compound	symmetry	method	remark	enthalpy of formation [eV per atom]
SbGa2Al2N5	No. 160	DFT-HSE06	-	-0.51
MgZnHgCl6	No. 8	r2SCAN+D3(BJ)	-	-1.45
Sn2Se	No. 194	DFT-r2SCAN	-	-0.02
Ge5STe4	No. 12	optPBE-vdW	doubtful: it includes the strain energy of another functional's geometry	-0.10